| compound | case | method | remark | result |
|---|---|---|---|---|
| the gas-phase oxidative addition Rh(CH2CHCH2)(CO)2 + HBr → RhH(CH2CHCH2)Br(CO)2 | - | ωB97X-D3(BJ) | - | ΔS‡ (298 K, 1 bar, singlet path, vs. separated reactants) -145.7 J/(mol K); ZPE(TS) − ΣZPE(isolated reactants) for the singlet path 1.9 kJ/mol |
| gas-phase addition of H2O onto W((CH3)3CN)2(N(CH3)2)2, yielding the adduct W((CH3)3CNH)((CH3)3CN)(N(CH3)2)2(OH) | - | ωB97X-D3(BJ) | - | ΔS‡ (298 K, 1 bar, singlet path, vs. separated reactants) -181.5 J/(mol K); ZPE(TS) − ΣZPE(isolated reactants) for the singlet path 3.0 kJ/mol |
| protonolysis reaction Ta(CH3O)Br4(g) + CH3OH(g) → Ta(CH3O)2Br3(g) + HBr(g) | - | ωB97X-D3(BJ) | - | ΔS‡ (298 K, 1 bar, singlet path, vs. separated reactants) -173.6 J/(mol K); ZPE(TS) − ΣZPE(isolated reactants) for the singlet path -8.9 kJ/mol |
| Ni(dmap)2 + CH3 → Ni(CH3N(CH2)CH2CH(CH3)O)(dmap) + CH4 (gas-phase abstraction) | dmap: 1-dimethylamino-2-propoxide | ωB97X-D3(BJ) | spin-contaminated | ΔS‡(298 K, 1 bar) relative to separated reactants on the doublet surface -131.1 J/(mol K); vibrational zero-point component of Δ‡H on the doublet PES referenced to the separated reactants -3.1 kJ/mol |
| exchange reaction ReF6(g) + SiH2Cl2(g) → ReHF5(g) + SiHCl2F(g) | - | ωB97X-D3(BJ) | - | ΔS‡(298 K, 1 bar) relative to separated reactants on the doublet surface -165.9 J/(mol K); vibrational zero-point component of Δ‡H on the doublet PES referenced to the separated reactants 8.4 kJ/mol |
| gas-phase reaction Ru(dmpd)2 + C6H5OH → Ru(OC6H5)(dmpd) + Hdmpd | second reactant: a molecular model of a phenolic hydroxyl; surface modeled: an oxidised carbon mask, or a resist; Hdmpd: 2,4-dimethyl-1,3-pentadiene, dmpd: 2,4-dimethylpentadienyl | ωB97X-D3(BJ) | - | ΔS‡ (298 K, 1 bar, singlet path, vs. separated reactants) -187.4 J/(mol K); ZPE(TS) − ΣZPE(isolated reactants) for the singlet path -10.8 kJ/mol |
| gas-phase abstraction Cu(CH3NC(CH3)NCH3) + O → Cu(CH3NC(CH2)NCH3) + OH | Me-amd: N,N'-dimethylacetamidinate | ωB97X-D3(BJ) | - | S(TS) − S(separated reactants) at 298 K and 1 bar on the triplet path -136.7 J/(mol K); ΔZPE‡ relative to separated reactants (triplet path) -12.0 kJ/mol |
| protonolysis reaction NbF5(g) + HBr(g) → NbBrF4(g) + HF(g) | - | ωB97X-D3(BJ) | - | ΔS‡ (298 K, 1 bar, singlet path, vs. separated reactants) -139.6 J/(mol K); ZPE(TS) − ΣZPE(isolated reactants) for the singlet path 0.1 kJ/mol |
| the gas-phase protolysis MoCl3I2 + HI → MoCl2I3 + HCl | - | ωB97X-D3(BJ) | - | ΔS‡(298 K, 1 bar) relative to separated reactants on the doublet surface -155.6 J/(mol K); vibrational zero-point component of Δ‡H on the doublet PES referenced to the separated reactants -2.1 kJ/mol |
| vapor-phase abstraction reaction of Ga(C2H5)3 with oxygen atoms producing Ga(C2H4)(C2H5)2 and OH | - | ωB97X-D3(BJ) | - | S(TS) − S(separated reactants) at 298 K and 1 bar on the triplet path -120.9 J/(mol K); ΔZPE‡ relative to separated reactants (triplet path) -12.9 kJ/mol |
| the gas-phase protolysis MoCl2F4 + HCl → MoCl3F3 + HF | - | ωB97X-D3(BJ) | - | ΔS‡ (298 K, 1 bar, singlet path, vs. separated reactants) -152.6 J/(mol K); ZPE(TS) − ΣZPE(isolated reactants) for the singlet path 2.5 kJ/mol |
| gas-phase oxidative addition Ru(cod)(CO)2 + SiH2Cl2 → Ru(SiH2Cl)(cod)Cl(CO)2 | cod: 1,5-cyclooctadiene | ωB97X-D3(BJ) | - | ΔS‡ (298 K, 1 bar, singlet path, vs. separated reactants) -204.6 J/(mol K); ZPE(TS) − ΣZPE(isolated reactants) for the singlet path 7.0 kJ/mol |
| exchange reaction Ti(CH3)Cl3(g) + SiH2I2(g) → Ti(CH3)Cl2I(g) + SiH2ClI(g) | - | ωB97X-D3(BJ) | - | ΔS‡ (298 K, 1 bar, singlet path, vs. separated reactants) -179.7 J/(mol K); ZPE(TS) − ΣZPE(isolated reactants) for the singlet path 3.9 kJ/mol |
| exchange reaction SiF3CH3(g) + Al(CH3)3(g) → SiF2(CH3)2(g) + Al(CH3)2F(g) | - | ωB97X-D3(BJ) | - | ΔS‡ (298 K, 1 bar, singlet path, vs. separated reactants) -186.8 J/(mol K); ZPE(TS) − ΣZPE(isolated reactants) for the singlet path 8.6 kJ/mol |
| the gas-phase protolysis W(NH2)2Br3 + NH3 → W(NH2)3Br2 + HBr | - | ωB97X-D3(BJ) | - | ΔS‡(298 K, 1 bar) relative to separated reactants on the doublet surface -150.9 J/(mol K); vibrational zero-point component of Δ‡H on the doublet PES referenced to the separated reactants -6.8 kJ/mol |
| the gas-phase protolysis HfI4 + CH3C(O)OH → Hf(CH3C(O)O)I3 + HI | - | ωB97X-D3(BJ) | - | ΔS‡ (298 K, 1 bar, singlet path, vs. separated reactants) -166.2 J/(mol K); ZPE(TS) − ΣZPE(isolated reactants) for the singlet path -14.4 kJ/mol |
| gas-phase protonolysis VOCl3 + (CH3)3CNH2 → VO((CH3)3CNH)Cl2 + HCl | - | ωB97X-D3(BJ) | - | ΔS‡ (298 K, 1 bar, singlet path, vs. separated reactants) -175.6 J/(mol K); ZPE(TS) − ΣZPE(isolated reactants) for the singlet path -10.6 kJ/mol |
| exchange reaction SiH(CH3)3(g) + GeH4(g) → SiH2(CH3)2(g) + GeH3CH3(g) | - | ωB97X-D3(BJ) | - | ΔS‡ (298 K, 1 bar, singlet path, vs. separated reactants) -145.8 J/(mol K); ZPE(TS) − ΣZPE(isolated reactants) for the singlet path 8.2 kJ/mol |
| the gas-phase oxidative addition Rh(CH2CHCH2)(CO)2 + N2H4 → Rh(CH2CHCH2)(NH2)2(CO)2 | - | ωB97X-D3(BJ) | spin-contaminated | ΔS‡ (298 K, 1 bar, singlet path, vs. separated reactants) -167.3 J/(mol K); ZPE(TS) − ΣZPE(isolated reactants) for the singlet path -3.4 kJ/mol |
| ligand-exchange reaction SiH2Cl2 + Si(CH3)3[N(CH3)2] → SiHCl2N(CH3)2 + SiH(CH3)3 in the gas phase | - | ωB97X-D3(BJ) | - | ΔS‡ (298 K, 1 bar, singlet path, vs. separated reactants) -208.7 J/(mol K); ZPE(TS) − ΣZPE(isolated reactants) for the singlet path 10.8 kJ/mol |
| the gas-phase oxidative addition PtCl2(CO) + H2S → PtH(SH)Cl2(CO) | - | ωB97X-D3(BJ) | - | ΔS‡ (298 K, 1 bar, singlet path, vs. separated reactants) -152.0 J/(mol K); ZPE(TS) − ΣZPE(isolated reactants) for the singlet path 3.5 kJ/mol |
| protonolysis reaction B(CH3)3(g) + HBr(g) → BBr(CH3)2(g) + CH4(g) | - | ωB97X-D3(BJ) | - | ΔS‡ (298 K, 1 bar, singlet path, vs. separated reactants) -156.3 J/(mol K); ZPE(TS) − ΣZPE(isolated reactants) for the singlet path 7.7 kJ/mol |
| gas-phase abstraction Rh(EtCp)(chd) + H → Rh(cyclo[CH2CHCHCHCHCH])(EtCp) + H2 | chd: 1,3-cyclohexadiene | ωB97X-D3(BJ) | - | ΔS‡(298 K, 1 bar) relative to separated reactants on the doublet surface -97.6 J/(mol K); vibrational zero-point component of Δ‡H on the doublet PES referenced to the separated reactants -6.6 kJ/mol |
| protonolysis reaction In(CH3)2F(g) + HF(g) → In(CH3)F2(g) + CH4(g) | - | ωB97X-D3(BJ) | - | ΔS‡ (298 K, 1 bar, singlet path, vs. separated reactants) -135.3 J/(mol K); ZPE(TS) − ΣZPE(isolated reactants) for the singlet path -1.7 kJ/mol |